Within transition-state theory on rev-vdW-DF2//r²SCAN+rVV10, MoO2Cl2 adsorbed on a full inhibitor layer of isopropanol (bound by iPrOH → C3H7O* + ½ H2; 5.0 per nm²), less one molecule per cell, on bare TiN(100) slab (1.78 nm² cell, gas at 10 Pa) (remark: not checked against measurements; it binds more strongly between the inhibitors; with estimated vibrations) is found to have a log10 of the equilibrium site occupancy (fraction of sites) by the intact molecule at 400 °C, neglecting reactions of -6.4.
Within transition-state theory on rev-vdW-DF2//r²SCAN+rVV10, bis(ethylcyclopentadienyl)ruthenium adsorbed on a full inhibitor layer of (dimethylamino)dimethyl(3,3,3-trifluoropropyl)silane (bound by SiMe2(C2H4CF3)(NMe2) + H* → SiC5H10F3* + C2H7N; 2.1 per nm²), less one molecule per cell, on amorphous SiO2 with 4.1×10¹⁴ OH/cm² (1.45 nm² cell, gas at 10 Pa) (remark: not checked against measurements; one patch of a glass that a learned potential made; the slab has a lower form; with estimated vibrations) is found to have a log10 of the equilibrium site occupancy (fraction of sites) by the intact molecule at 250 °C, neglecting reactions of -5.2.
Within transition-state theory on r²SCAN+rVV10, HfCl4 adsorbed on a full inhibitor layer of pinacolborane (bound by HBpin + H* → BC6H12O2* + H2; 3.3 per nm²), less one molecule per cell, on amorphous HfO2 with 6.7×10¹⁴ OH/cm² (1.19 nm² cell, gas at 10 Pa) (remark: not checked against measurements; it binds more strongly between the inhibitors; one patch of a glass that a learned potential made; with estimated vibrations) is found to have a log10 of the equilibrium site occupancy (fraction of sites) by the intact molecule at 250 °C, neglecting reactions of -7.8.
(benzene)(1,3-cyclohexadiene)ruthenium adsorbed on a full inhibitor layer of aniline (bound by aniline → C6H6N* + ½ H2; 5.4 per nm²), less one molecule per cell, on bare copper(111) (1.48 nm² cell, gas at 10 Pa) was studied in transition-state theory on r²SCAN+rVV10 (remark: not checked against measurements; with estimated vibrations), where its log10 of the equilibrium site occupancy (fraction of sites) by the intact molecule at 250 °C, neglecting reactions equals -8.2.
Within transition-state theory on rev-vdW-DF2//r²SCAN+rVV10, MoCl5 adsorbed on a full inhibitor layer of aniline (bound by aniline → C6H6N* + ½ H2; 4.0 per nm²), less one molecule per cell, on 0.25 ML O(hcp)/Ru(0001) in the (2×2) phase (1.76 nm² cell, gas at 10 Pa) (remark: not checked against measurements; with estimated vibrations) is found to have a log10 of the equilibrium site occupancy (fraction of sites) by the intact molecule at 400 °C, neglecting reactions of 0.0.
Within transition-state theory on rev-vdW-DF2//r²SCAN+rVV10, MoCl5 adsorbed on a full inhibitor layer of (3-aminopropyl)triethoxysilane (bound by APTES → SiC7H18NO2* + C2H5O*; 1.3 per nm²), less one molecule per cell, on bare W(110) (1.48 nm² cell, gas at 10 Pa) (remark: not checked against measurements; its electronic state is in doubt; with estimated vibrations) is found to have a log10 of the equilibrium site occupancy (fraction of sites) by the intact molecule at 400 °C, neglecting reactions of 0.0.
Tricarbonyl(trimethylenemethane)ruthenium adsorbed on H-terminated Si(110) (one H per top-layer Si atom) (1.25 nm² cell, gas at 10 Pa) was studied in transition-state theory on HSE06-D3(BJ)//r²SCAN+rVV10 (remark: not checked against measurements), where its log10 of the equilibrium site occupancy (fraction of sites) by the intact molecule at 250 °C, neglecting reactions equals -9.3.
MoCl5 adsorbed on a full inhibitor layer of aniline (bound by aniline + OH* → C6H6N* + H2O; 3.3 per nm²) on OH-terminated hexagonal La2O3(0001) at a coverage of 10.0 OH nm⁻² (1.20 nm² cell, gas at 10 Pa) was studied in transition-state theory on optB88-vdW//r²SCAN+rVV10 (remark: not checked against measurements; the adsorbed precursor is ionized, so this holds only at about one per cell; the slab has a lower form; the surface has many forms, and lower ones may exist; with estimated vibrations), where its log10 of the equilibrium site occupancy (fraction of sites) by the intact molecule at 400 °C, neglecting reactions equals -5.4.